AgInCuSn (space group #6) / GGA-PBE / calculated band gap: 0.00 eV
Ni4SiGe3 (space group #6), ε_[100] = +1%, uniaxial / GGA-PBE / calculated band gap: 0.00 eV
SiGe (space group #187), biaxially strained by +2.4% in the (10-10) plane, cell otherwise fixed / GFN1-xTB (tight binding) (remark: doubtful: so small a gap may close between the k-points) / calculated band gap: 0.07 eV; vs experiment: Si0.5Ge0.5 (alloy, amorphous): optical gap = 1.45 eV (film, hydrogenated a-Si,Ge:H, about 50 at.% Ge, glow discharge, Tauc plot)
RuIrSi4 (space group #166), (0001) plane strained biaxially by +1% / SCAN / calculated band gap: 0.00 eV